Simulation summary

GeSc2SeS3 [Imm2] by DFT (PBE) -> conduction-band effective mass 0.48 m₀
Al4P2AsSb [Cm] by DFT (PBE) (remark: without LO-TO splitting) -> ω$_{max}$(Γ) 407 cm-1